According to GGA-PBEsol, Mn2 cluster adsorbed on the bare theta-TaN(0001) surface with Ta termination (lowest in energy among the flat-lying isomers) (remark: its magnetic state differs between methods) has a shortest Mn-Mn distance within the cluster of 2.15 Å, a shortest distance to a surface Ta atom of 2.44 Å, a net Bader charge on the cluster of -0.54 e, a net Hirshfeld spin moment on the cluster of 4.7 μB and an adhesion energy against the free cluster frozen in this shape (positive if bound) of 7.44 eV.